Relaxed structures from a DFT study of Ga on In's site next to a vacancy of In in In2O3 (Ia-3)

They can include metastable forms and reference structures, such as a clean host or a free molecule. Learned potentials proposed many of the starting structures, and made any amorphous part.

A periodic cell (GaIn62O96, net moment 1 μB), relaxed in HSE06:
159
Lattice="-10.1395 0 10.1395 -10.1395 0 -10.1395 0 -10.1395 -10.1395" pbc="T T T"
In -10.485 -10.134 -17.748
O -8.96 -9.011 -16.795
O -11.701 -8.932 -16.331
In -10.14 -7.586 -15.555
In -7.606 -9.777 -15.21
O -13.666 -8.934 -14.161
O -8.988 -8.554 -14.052
O -11.263 -6.607 -14.037
O -6.25 -9.014 -13.631
In -9.79 -10.112 -12.694
In -4.725 -10.136 -12.678
In -14.912 -10.042 -12.715
In -7.61 -7.601 -12.671
In -10.475 -5.095 -12.668
In -12.687 -7.646 -12.613
O -11.218 -8.905 -11.873
O -8.948 -6.208 -11.71
O -14.227 -8.573 -11.46
O -11.242 -3.482 -11.355
O -8.529 -8.96 -11.259
O -3.948 -8.579 -11.326
O -6.17 -6.631 -11.332
O -11.701 -6.255 -11.226
In -10.216 -7.749 -10.434
In -7.652 -5.457 -10.154
In -2.536 -9.802 -10.143
In -12.673 -4.724 -10.139
In -15.139 -7.68 -9.8
In -5.078 -7.615 -9.796
In -10.137 -2.539 -9.799
O -16.825 -8.957 -9.024
O -6.643 -8.958 -9.014
O -1.122 -8.575 -8.959
O -9.053 -6.661 -8.962
O -13.606 -6.255 -9.017
O -3.503 -6.271 -9.033
O -8.575 -3.89 -9.027
O -11.715 -1.193 -9.017
O -14.113 -3.482 -8.931
O -11.031 -8.766 -8.739
O -3.884 -9.04 -8.565
O -16.395 -6.197 -8.57
O -6.28 -6.2 -8.579
O -11.338 -3.938 -8.573
O -8.961 -1.131 -8.574
O -14.14 -8.9 -8.4
In -12.618 -7.715 -7.677
In -15.566 -10.109 -7.585
In -5.425 -10.136 -7.587
In -17.745 -7.596 -7.612
In -7.634 -7.622 -7.626
In -2.535 -7.609 -7.611
In -14.857 -5.102 -7.599
In -9.813 -5.094 -7.626
In -4.75 -5.105 -7.583
In -12.681 -2.533 -7.594
In -7.625 -2.543 -7.586
Ga -10.368 -10.009 -7.501
O -11.335 -6.214 -6.66
O -1.21 -6.154 -6.677
O -8.946 -9.097 -6.643
O -6.27 -3.962 -6.624
O -16.416 -3.946 -6.629
O -14.032 -1.113 -6.571
O -6.204 -8.564 -6.272
O -3.954 -6.637 -6.274
O -9.031 -3.528 -6.269
O -11.26 -1.557 -6.258
O -11.624 -8.966 -6.155
O -16.371 -8.551 -6.233
O -14.076 -6.633 -6.244
O -8.575 -6.289 -6.193
O -18.727 -6.238 -6.198
O -13.648 -3.861 -6.166
O -3.508 -3.881 -6.165
O -6.635 -1.191 -6.176
In -10.142 -7.602 -5.413
In -15.206 -2.536 -5.392
In -5.081 -2.534 -5.397
In -7.617 -9.793 -5.076
In -12.673 -5.446 -5.102
In -2.532 -5.421 -5.052
In -17.745 -4.727 -5.071
In -7.604 -4.744 -5.071
In -12.657 -0.326 -5.051
In -15.21 -7.59 -4.731
In -5.075 -7.588 -4.739
In -10.119 -2.537 -4.741
O -13.642 -8.93 -3.962
O -6.636 -6.266 -3.952
O -16.767 -6.245 -3.95
O -11.679 -3.91 -3.994
O -1.552 -3.841 -3.99
O -8.572 -1.189 -3.956
O -9.029 -8.565 -3.881
O -11.258 -6.646 -3.874
O -16.307 -3.488 -3.862
O -6.176 -3.514 -3.867
O -3.94 -1.549 -3.888
O -14.081 -1.544 -3.726
O -6.315 -9.022 -3.537
O -14.002 -6.157 -3.469
O -3.873 -6.188 -3.504
O -8.933 -3.959 -3.51
O -19.081 -3.946 -3.52
O -11.328 -1.15 -3.506
In -9.79 -10.135 -2.555
In -10.458 -5.109 -2.561
In -12.605 -2.602 -2.591
In -2.531 -2.534 -2.556
In -12.678 -7.609 -2.533
In -7.598 -7.598 -2.524
In -15.549 -5.068 -2.53
In -5.401 -5.087 -2.514
In -17.734 -2.542 -2.54
In -7.584 -2.534 -2.545
O -11.33 -9.042 -1.579
O -8.942 -6.195 -1.561
O -3.871 -3.943 -1.565
O -6.252 -1.12 -1.555
O -14.018 -3.853 -1.539
O -16.252 -1.153 -1.514
O -6.187 -6.635 -1.176
O -11.226 -3.555 -1.222
O -19.114 -1.563 -1.198
O -9.003 -1.575 -1.206
O -8.571 -8.959 -1.13
O -11.709 -6.271 -1.11
O -16.8 -3.902 -1.116
O -6.637 -3.875 -1.108
O -3.494 -1.197 -1.127
O -13.153 -1.432 -0.517
In -10.134 -7.614 -0.347
In -5.079 -2.532 -0.338
In -15.3 -2.628 -0.246
In -7.572 -5.429 0.014
In -12.674 -4.733 0.001
In -17.74 -0.343 0.014
In -7.637 -0.337 0.006
In -10.084 -2.567 0.28
O -12.281 -1.414 0.444
O -8.57 -3.865 1.119
O -9.04 -6.612 1.187
O -14.118 -3.556 1.232
O -16.351 -1.582 1.229
O -6.268 -1.56 1.203
O -11.342 -3.827 1.543
O -9.188 -1.068 1.575
In -9.807 -5.055 2.523
In -12.726 -2.545 2.575
In -7.648 -2.512 2.553
O -14.013 -1.135 3.511
O -11.194 -1.421 3.618
O -9.055 -3.484 3.864
O -6.648 -1.198 3.959
In -12.673 -0.305 5.027
In -10.144 -2.508 5.368
O -8.561 -1.199 6.188
O -11.318 -1.106 6.542

A periodic cell (GaIn62O96, charge -1), relaxed in HSE06:
159
Lattice="-10.1395 0 10.1395 -10.1395 0 -10.1395 0 -10.1395 -10.1395" pbc="T T T"
O -8.96 -9.01 -16.793
O -11.702 -8.947 -16.324
In -10.142 -7.585 -15.552
In -7.607 -9.783 -15.212
O -13.649 -8.926 -14.148
O -8.987 -8.554 -14.053
O -11.258 -6.587 -14.038
O -6.251 -9.015 -13.637
In -9.797 -10.11 -12.686
In -14.868 -10.036 -12.671
In -7.612 -7.599 -12.672
In -10.468 -5.08 -12.671
In -12.679 -7.615 -12.617
O -11.203 -8.866 -11.885
O -8.939 -6.193 -11.71
O -14.238 -8.499 -11.471
O -11.242 -3.465 -11.356
O -8.527 -8.954 -11.256
O -3.952 -8.59 -11.33
O -6.173 -6.641 -11.331
O -11.694 -6.229 -11.224
In -10.208 -7.726 -10.435
In -7.63 -5.436 -10.155
In -2.536 -9.806 -10.144
In -12.673 -4.705 -10.139
In -15.145 -7.651 -9.795
In -5.079 -7.625 -9.795
In -10.132 -2.533 -9.797
O -6.649 -8.964 -9.011
O -16.827 -8.949 -9.029
O -1.118 -8.585 -8.957
O -9.037 -6.639 -8.965
O -3.5 -6.31 -9.031
O -13.607 -6.229 -9.015
O -8.573 -3.881 -9.026
O -11.714 -1.194 -9.014
O -14.114 -3.464 -8.931
O -11.009 -8.704 -8.72
O -3.885 -9.061 -8.565
O -16.404 -6.178 -8.57
O -6.276 -6.207 -8.575
O -11.335 -3.931 -8.573
O -8.953 -1.127 -8.574
O -14.154 -8.859 -8.385
In -12.617 -7.691 -7.674
In -15.563 -10.106 -7.598
In -17.746 -7.591 -7.615
In -7.634 -7.619 -7.625
In -2.536 -7.624 -7.605
In -14.861 -5.088 -7.596
In -9.807 -5.084 -7.622
In -4.742 -5.112 -7.584
In -12.682 -2.528 -7.588
In -7.607 -2.541 -7.597
In -10.483 0.001 -7.602
Ga -10.378 -9.995 -7.511
O -1.204 -6.182 -6.666
O -8.946 -9.09 -6.636
O -11.333 -6.193 -6.649
O -6.27 -3.968 -6.624
O -16.419 -3.936 -6.631
O -14.034 -1.109 -6.562
O -6.2 -8.562 -6.267
O -3.952 -6.641 -6.269
O -9.029 -3.518 -6.268
O -11.261 -1.562 -6.253
O -11.629 -8.952 -6.156
O -16.376 -8.55 -6.236
O -14.077 -6.617 -6.247
O -8.572 -6.284 -6.19
O -18.727 -6.234 -6.202
O -13.652 -3.853 -6.166
O -3.491 -3.861 -6.198
O -6.631 -1.192 -6.181
In -10.14 -7.599 -5.414
In -15.205 -2.527 -5.379
In -5.064 -2.544 -5.414
In -7.607 -9.788 -5.067
In -12.677 -5.429 -5.087
In -2.528 -5.399 -5.072
In -17.745 -4.721 -5.073
In -7.602 -4.735 -5.069
In -12.657 -0.337 -5.029
In -15.208 -7.594 -4.739
In -5.067 -7.59 -4.728
In -10.135 -2.547 -4.726
O -13.641 -8.948 -3.971
O -6.633 -6.264 -3.952
O -16.771 -6.246 -3.952
O -11.698 -3.894 -3.968
O -1.548 -3.832 -3.992
O -8.576 -1.19 -3.955
O -9.021 -8.562 -3.878
O -11.258 -6.649 -3.876
O -16.307 -3.492 -3.867
O -6.177 -3.504 -3.869
O -3.938 -1.555 -3.896
O -14.078 -1.541 -3.712
O -6.293 -9.024 -3.524
O -14.009 -6.192 -3.487
O -3.869 -6.164 -3.515
O -8.933 -3.965 -3.511
O -19.079 -3.936 -3.521
O -11.324 -1.148 -3.494
In -10.465 -5.115 -2.559
In -2.53 -2.528 -2.563
In -12.678 -7.625 -2.54
In -7.587 -7.6 -2.518
In -15.546 -5.081 -2.527
In -5.404 -5.078 -2.518
In -12.607 -2.569 -2.487
In -17.717 -2.543 -2.531
In -7.601 -2.53 -2.536
In -4.728 -0.003 -2.548
O -11.329 -9.063 -1.581
O -8.944 -6.202 -1.566
O -14.01 -3.962 -1.563
O -3.873 -3.935 -1.566
O -6.261 -1.114 -1.556
O -16.253 -1.139 -1.524
O -6.201 -6.61 -1.169
O -11.203 -3.614 -1.217
O -19.111 -1.565 -1.198
O -9.028 -1.572 -1.197
O -8.567 -8.964 -1.129
O -11.711 -6.311 -1.111
O -16.774 -3.882 -1.11
O -6.64 -3.863 -1.11
O -3.496 -1.198 -1.132
O -13.212 -1.514 -0.601
In -10.133 -7.623 -0.349
In -15.193 -2.584 -0.28
In -5.085 -2.524 -0.341
In -7.597 -5.403 0.015
In -12.674 -4.763 0
In -17.721 -0.352 0.008
In -7.659 -0.345 0.012
In -10.21 -2.507 0.294
O -12.248 -1.481 0.492
O -8.602 -3.838 1.106
O -9.039 -6.616 1.184
O -14.147 -3.615 1.219
O -16.328 -1.581 1.215
O -6.274 -1.56 1.201
O -11.355 -3.911 1.562
O -9.193 -1.047 1.578
In -12.741 -2.492 2.446
In -9.817 -5.056 2.514
In -7.667 -2.512 2.538
In -5.432 -0.002 2.555
O -14.019 -1.129 3.495
O -11.199 -1.409 3.599
O -9.057 -3.483 3.865
O -6.656 -1.197 3.955
In -12.671 -0.316 5.002
In -10.146 -2.498 5.353
O -8.555 -1.198 6.19
O -11.315 -1.102 6.531
In -9.782 -0.001 7.582

A periodic cell (GaIn62O96, charge -3), relaxed in HSE06:
159
Lattice="-10.1395 0 10.1395 -10.1395 0 -10.1395 0 -10.1395 -10.1395" pbc="T T T"
O -8.955 -9.029 -16.771
O -11.7 -8.943 -16.331
In -10.137 -7.604 -15.549
In -7.601 -9.802 -15.213
O -13.632 -8.929 -14.127
O -9.022 -8.574 -14.028
O -11.247 -6.621 -14.012
O -6.274 -9.017 -13.643
In -14.839 -10.116 -12.67
In -9.802 -10.128 -12.676
In -4.738 -10.136 -12.681
In -12.676 -7.562 -12.66
In -7.615 -7.602 -12.672
In -10.507 -5.051 -12.643
O -11.33 -8.971 -11.787
O -8.966 -6.186 -11.702
O -14.082 -8.54 -11.401
O -8.555 -8.95 -11.277
O -3.964 -8.576 -11.323
O -6.199 -6.63 -11.324
O -11.33 -3.521 -11.306
O -11.746 -6.164 -11.213
In -10.168 -7.587 -10.464
Ga -12.706 -4.738 -10.173
In -12.647 -9.755 -10.085
In -2.538 -9.795 -10.144
In -7.617 -5.406 -10.139
In -15.115 -7.584 -9.767
In -5.072 -7.599 -9.797
In -10.17 -2.562 -9.819
O -13.778 -6.008 -9.323
O -11.07 -8.772 -9.077
O -16.851 -8.95 -9.021
O -6.625 -8.939 -9.036
O -9.005 -6.614 -8.952
O -3.504 -6.265 -9.02
O -8.599 -3.871 -9.027
O -14.033 -3.423 -8.989
O -11.691 -1.184 -9.038
O -1.115 -8.573 -8.945
O -14.135 -9.157 -8.755
O -11.407 -4.032 -8.705
O -3.869 -9.018 -8.579
O -16.422 -6.202 -8.559
O -6.251 -6.172 -8.583
O -8.964 -1.131 -8.584
In -14.779 -5.094 -7.672
In -15.539 -10.131 -7.632
In -10.512 -10.093 -7.573
In -5.411 -10.135 -7.606
In -17.732 -7.614 -7.607
In -7.596 -7.594 -7.608
In -2.531 -7.605 -7.606
In -9.843 -5.078 -7.62
In -4.726 -5.068 -7.602
In -12.657 -2.545 -7.645
In -7.616 -2.537 -7.607
In -10.477 -0.003 -7.61
O -8.869 -9.018 -6.665
O -16.378 -3.941 -6.676
O -13.999 -1.081 -6.654
O -1.188 -6.19 -6.632
O -6.259 -3.95 -6.635
O -11.202 -6.004 -6.433
O -16.338 -8.598 -6.258
O -6.14 -8.566 -6.276
O -3.944 -6.634 -6.269
O -9.016 -3.489 -6.267
O -11.244 -1.569 -6.282
O -14.274 -6.429 -6.153
O -18.708 -6.271 -6.182
O -8.495 -6.264 -6.199
O -3.513 -3.888 -6.18
O -13.599 -3.8 -6.207
O -6.642 -1.2 -6.193
O -11.499 -9.087 -5.993
In -10.183 -7.575 -5.445
In -15.183 -2.543 -5.448
In -5.074 -2.529 -5.411
In -7.608 -9.773 -5.089
In -12.704 -5.444 -5.119
In -2.527 -5.411 -5.072
In -17.709 -4.724 -5.093
In -7.602 -4.734 -5.072
In -12.678 -0.344 -5.082
In -15.208 -7.582 -4.748
In -5.062 -7.604 -4.724
In -10.156 -2.561 -4.731
O -8.576 -1.199 -3.951
O -13.672 -8.953 -3.941
O -9.007 -8.549 -3.883
O -16.804 -6.253 -3.928
O -6.614 -6.257 -3.939
O -11.729 -3.88 -3.938
O -1.572 -3.882 -3.948
O -16.315 -3.497 -3.888
O -6.178 -3.509 -3.863
O -14.096 -1.558 -3.884
O -3.956 -1.579 -3.864
O -11.265 -6.661 -3.803
O -6.257 -9.028 -3.512
O -3.871 -6.165 -3.519
O -19.087 -3.953 -3.495
O -8.948 -3.963 -3.501
O -11.328 -1.118 -3.522
O -14.02 -6.192 -3.429
In -9.8 -10.124 -2.566
In -12.685 -7.609 -2.531
In -7.601 -7.604 -2.536
In -15.556 -5.067 -2.531
In -10.505 -5.086 -2.541
In -5.391 -5.086 -2.49
In -17.738 -2.526 -2.547
In -12.673 -2.53 -2.536
In -7.609 -2.542 -2.528
In -2.548 -2.549 -2.518
O -11.341 -9.034 -1.56
O -8.946 -6.179 -1.558
O -14.023 -3.938 -1.552
O -16.398 -1.106 -1.575
O -6.269 -1.123 -1.565
O -3.824 -3.997 -1.514
O -6.194 -6.66 -1.188
O -11.252 -3.508 -1.189
O -19.173 -1.577 -1.205
O -9.036 -1.57 -1.191
O -8.593 -8.954 -1.131
O -11.71 -6.272 -1.076
O -16.78 -3.869 -1.119
O -6.624 -3.879 -1.107
O -13.618 -1.177 -1.129
O -3.515 -1.18 -1.124
In -10.14 -7.603 -0.348
In -15.194 -2.506 -0.346
In -5.054 -2.539 -0.336
In -7.583 -5.438 0.016
In -12.672 -4.722 0.004
In -17.756 -0.346 -0.001
In -7.632 -0.34 0.014
In -10.155 -2.529 0.368
O -8.571 -3.885 1.109
O -11.735 -1.264 1.125
O -9.042 -6.643 1.2
O -14.103 -3.51 1.197
O -16.35 -1.595 1.184
O -6.191 -1.55 1.186
O -11.337 -3.995 1.573
O -8.951 -1.135 1.589
In -9.783 -5.077 2.532
In -12.678 -2.542 2.544
In -7.595 -2.536 2.533
O -14.024 -1.128 3.525
O -9.003 -3.522 3.883
O -11.263 -1.656 3.879
O -6.624 -1.189 3.957
In -12.658 -0.34 5.076
In -10.14 -2.545 5.417
O -8.569 -1.188 6.172
O -11.329 -1.15 6.67

A periodic cell (GaIn62O96, net moment 1 μB), relaxed in DD-r2SCAN (23.2% exact exchange):
159
Lattice="-10.079 0 10.079 -10.079 0 -10.079 0 -10.079 -10.079" pbc="T T T"
In -10.423 -10.072 -17.642
O -8.905 -8.959 -16.694
O -11.632 -8.875 -16.231
In -10.081 -7.539 -15.461
In -7.562 -9.718 -15.12
O -13.585 -8.878 -14.078
O -8.939 -8.502 -13.966
O -11.196 -6.567 -13.95
O -6.217 -8.961 -13.551
In -9.733 -10.052 -12.618
In -4.7 -10.074 -12.602
In -14.819 -9.985 -12.636
In -7.567 -7.554 -12.597
In -10.414 -5.061 -12.594
In -12.613 -7.597 -12.538
O -11.158 -8.857 -11.803
O -8.896 -6.167 -11.642
O -14.144 -8.519 -11.39
O -3.929 -8.525 -11.261
O -6.132 -6.591 -11.268
O -11.174 -3.458 -11.29
O -8.481 -8.902 -11.189
O -11.632 -6.217 -11.156
In -10.159 -7.701 -10.373
In -2.523 -9.742 -10.082
In -7.608 -5.423 -10.094
In -12.599 -4.692 -10.078
In -15.049 -7.631 -9.74
In -5.05 -7.569 -9.738
In -10.078 -2.522 -9.742
O -16.725 -8.899 -8.973
O -6.605 -8.903 -8.963
O -13.525 -6.216 -8.965
O -3.485 -6.233 -8.981
O -8.524 -3.863 -8.976
O -11.646 -1.186 -8.966
O -1.114 -8.521 -8.903
O -9.004 -6.621 -8.908
O -14.033 -3.458 -8.874
O -10.962 -8.719 -8.687
O -3.86 -8.988 -8.514
O -16.299 -6.155 -8.517
O -6.247 -6.159 -8.528
O -11.272 -3.915 -8.522
O -8.905 -1.12 -8.524
O -14.051 -8.851 -8.35
In -12.541 -7.667 -7.633
In -7.591 -7.577 -7.581
In -2.522 -7.563 -7.565
In -17.64 -7.548 -7.566
In -14.768 -5.069 -7.552
In -9.755 -5.061 -7.581
In -5.392 -10.076 -7.542
In -15.474 -10.049 -7.54
Ga -10.306 -9.953 -7.454
In -4.724 -5.073 -7.538
In -12.606 -2.516 -7.548
In -7.582 -2.526 -7.541
O -8.892 -9.047 -6.604
O -11.268 -6.174 -6.622
O -1.207 -6.113 -6.637
O -16.32 -3.923 -6.59
O -6.236 -3.94 -6.586
O -13.945 -1.101 -6.533
O -16.271 -8.499 -6.198
O -6.166 -8.511 -6.236
O -13.992 -6.594 -6.211
O -3.935 -6.598 -6.237
O -8.523 -6.253 -6.154
O -18.618 -6.202 -6.158
O -8.981 -3.508 -6.234
O -11.189 -1.547 -6.223
O -11.554 -8.91 -6.117
O -3.489 -3.855 -6.127
O -13.566 -3.835 -6.125
O -6.598 -1.186 -6.136
In -10.08 -7.557 -5.381
In -15.115 -2.519 -5.358
In -5.052 -2.519 -5.364
In -12.597 -5.412 -5.072
In -7.572 -9.734 -5.044
In -2.52 -5.387 -5.022
In -17.641 -4.697 -5.041
In -7.56 -4.716 -5.04
In -12.58 -0.322 -5.02
In -15.12 -7.543 -4.705
In -5.047 -7.543 -4.71
In -10.059 -2.522 -4.713
O -11.61 -3.884 -3.972
O -1.546 -3.814 -3.971
O -13.561 -8.873 -3.941
O -8.977 -8.513 -3.854
O -16.668 -6.209 -3.93
O -6.598 -6.23 -3.929
O -3.922 -1.538 -3.863
O -8.521 -1.184 -3.936
O -11.188 -6.607 -3.849
O -16.21 -3.466 -3.837
O -6.137 -3.493 -3.842
O -14.001 -1.537 -3.704
O -6.278 -8.973 -3.512
O -3.85 -6.147 -3.482
O -18.969 -3.923 -3.5
O -8.878 -3.937 -3.488
O -11.263 -1.141 -3.485
O -13.916 -6.116 -3.449
In -12.532 -2.585 -2.574
In -9.735 -10.075 -2.54
In -12.603 -7.562 -2.518
In -7.552 -7.553 -2.507
In -10.396 -5.077 -2.545
In -5.369 -5.055 -2.498
In -15.457 -5.036 -2.515
In -17.63 -2.525 -2.525
In -7.539 -2.517 -2.529
In -2.518 -2.515 -2.541
O -11.266 -8.989 -1.569
O -8.887 -6.154 -1.551
O -3.847 -3.918 -1.556
O -13.935 -3.831 -1.53
O -16.16 -1.145 -1.506
O -6.22 -1.107 -1.545
O -6.148 -6.594 -1.168
O -11.159 -3.531 -1.215
O -19.005 -1.552 -1.193
O -8.954 -1.564 -1.202
O -8.521 -8.903 -1.12
O -11.64 -6.234 -1.101
O -16.703 -3.876 -1.107
O -6.599 -3.847 -1.098
O -3.476 -1.189 -1.117
O -13.081 -1.418 -0.52
In -10.074 -7.567 -0.344
In -5.05 -2.514 -0.334
In -15.209 -2.61 -0.245
In -7.528 -5.394 0.015
In -12.599 -4.705 0.001
In -17.633 -0.339 0.012
In -7.595 -0.333 0.008
In -10.028 -2.547 0.278
O -12.209 -1.403 0.439
O -8.519 -3.838 1.108
O -8.99 -6.572 1.183
O -14.035 -3.53 1.225
O -16.251 -1.571 1.224
O -6.229 -1.549 1.198
O -11.276 -3.803 1.534
O -9.131 -1.059 1.568
In -9.752 -5.023 2.508
In -7.604 -2.496 2.537
In -12.65 -2.526 2.557
O -13.929 -1.125 3.489
O -11.123 -1.412 3.595
O -9.004 -3.462 3.839
O -6.608 -1.192 3.94
In -12.601 -0.3 4.996
In -10.087 -2.49 5.332
O -8.513 -1.193 6.147
O -11.256 -1.094 6.503

A periodic cell (GaIn62O96, charge -1), relaxed in DD-r2SCAN (23.2% exact exchange):
159
Lattice="-10.079 0 10.079 -10.079 0 -10.079 0 -10.079 -10.079" pbc="T T T"
In -10.42 -10.076 -17.636
O -8.906 -8.957 -16.694
O -11.633 -8.89 -16.224
In -10.084 -7.538 -15.458
In -7.564 -9.724 -15.122
O -13.567 -8.87 -14.063
O -8.939 -8.503 -13.967
O -11.191 -6.545 -13.952
O -6.219 -8.962 -13.556
In -14.773 -9.979 -12.588
In -9.74 -10.05 -12.609
In -7.569 -7.552 -12.598
In -10.408 -5.045 -12.596
In -12.605 -7.564 -12.542
O -11.143 -8.815 -11.816
O -8.887 -6.151 -11.642
O -14.156 -8.441 -11.401
O -3.933 -8.535 -11.265
O -6.136 -6.6 -11.266
O -11.175 -3.44 -11.291
O -8.479 -8.895 -11.186
O -11.624 -6.19 -11.154
In -10.151 -7.677 -10.373
In -2.523 -9.745 -10.083
In -7.586 -5.401 -10.095
In -12.599 -4.673 -10.078
In -15.056 -7.601 -9.734
In -5.052 -7.578 -9.738
In -10.073 -2.514 -9.74
O -16.728 -8.89 -8.979
O -6.611 -8.907 -8.959
O -3.481 -6.271 -8.979
O -13.527 -6.189 -8.963
O -8.522 -3.853 -8.976
O -11.645 -1.186 -8.964
O -1.111 -8.531 -8.901
O -8.989 -6.598 -8.91
O -14.033 -3.44 -8.875
O -10.939 -8.655 -8.668
O -3.861 -9.007 -8.514
O -6.243 -6.166 -8.524
O -16.309 -6.135 -8.517
O -11.27 -3.907 -8.521
O -8.898 -1.115 -8.524
O -14.067 -8.808 -8.334
In -15.472 -10.045 -7.554
In -12.54 -7.643 -7.63
In -7.592 -7.574 -7.58
In -2.523 -7.576 -7.559
In -17.642 -7.543 -7.569
In -9.75 -5.052 -7.577
In -7.563 -2.525 -7.552
Ga -10.316 -9.937 -7.464
In -14.774 -5.054 -7.55
In -4.716 -5.079 -7.54
In -12.607 -2.51 -7.542
O -8.893 -9.04 -6.596
O -11.267 -6.153 -6.61
O -1.201 -6.14 -6.627
O -16.324 -3.911 -6.593
O -6.236 -3.946 -6.585
O -13.948 -1.096 -6.524
O -16.276 -8.499 -6.202
O -6.162 -8.509 -6.231
O -13.994 -6.578 -6.213
O -3.933 -6.601 -6.233
O -18.617 -6.198 -6.162
O -8.521 -6.248 -6.151
O -3.471 -3.834 -6.161
O -8.979 -3.497 -6.233
O -11.19 -1.551 -6.219
O -11.56 -8.897 -6.117
O -13.571 -3.826 -6.125
O -6.595 -1.187 -6.141
In -10.079 -7.553 -5.381
In -5.037 -2.527 -5.381
In -15.115 -2.508 -5.345
In -12.602 -5.396 -5.057
In -7.561 -9.729 -5.035
In -2.516 -5.364 -5.043
In -17.642 -4.691 -5.044
In -7.558 -4.708 -5.038
In -12.581 -0.332 -4.999
In -15.119 -7.547 -4.713
In -5.037 -7.546 -4.698
In -10.075 -2.531 -4.699
O -1.543 -3.804 -3.972
O -13.562 -8.89 -3.95
O -8.969 -8.509 -3.851
O -11.189 -6.61 -3.851
O -16.673 -6.21 -3.933
O -6.595 -6.229 -3.929
O -11.629 -3.869 -3.946
O -3.921 -1.543 -3.871
O -8.525 -1.185 -3.935
O -16.21 -3.47 -3.842
O -6.139 -3.482 -3.843
O -13.998 -1.533 -3.691
O -6.255 -8.975 -3.498
O -13.925 -6.15 -3.467
O -3.845 -6.122 -3.493
O -18.967 -3.912 -3.501
O -8.879 -3.943 -3.489
O -11.259 -1.139 -3.474
In -12.604 -7.576 -2.525
In -7.541 -7.555 -2.5
In -10.403 -5.083 -2.543
In -15.455 -5.048 -2.513
In -5.373 -5.046 -2.501
In -12.533 -2.552 -2.475
In -17.615 -2.525 -2.518
In -7.557 -2.514 -2.521
In -2.517 -2.509 -2.548
In -4.704 0 -2.532
O -11.266 -9.009 -1.572
O -8.889 -6.161 -1.556
O -13.926 -3.938 -1.555
O -3.85 -3.911 -1.556
O -16.163 -1.129 -1.517
O -6.229 -1.101 -1.546
O -6.163 -6.568 -1.161
O -11.136 -3.587 -1.211
O -19.002 -1.553 -1.194
O -8.979 -1.561 -1.192
O -8.518 -8.908 -1.119
O -11.643 -6.272 -1.102
O -16.677 -3.856 -1.102
O -6.602 -3.835 -1.1
O -3.478 -1.189 -1.122
O -13.144 -1.493 -0.608
In -10.073 -7.575 -0.346
In -15.106 -2.566 -0.28
In -5.056 -2.505 -0.337
In -7.554 -5.367 0.015
In -12.6 -4.731 0.001
In -17.616 -0.347 0.006
In -7.616 -0.34 0.013
In -10.151 -2.487 0.293
O -12.178 -1.469 0.487
O -8.554 -3.81 1.095
O -8.991 -6.574 1.18
O -14.066 -3.587 1.212
O -16.229 -1.57 1.21
O -6.234 -1.549 1.196
O -11.291 -3.883 1.555
O -9.136 -1.037 1.571
In -12.668 -2.472 2.431
In -9.762 -5.022 2.499
In -7.623 -2.494 2.523
In -5.399 -0.002 2.54
O -13.937 -1.118 3.475
O -11.129 -1.4 3.576
O -9.006 -3.462 3.839
O -6.616 -1.191 3.935
In -12.601 -0.311 4.972
In -10.09 -2.478 5.317
O -8.508 -1.191 6.148
O -11.254 -1.089 6.492
In -9.728 0 7.537
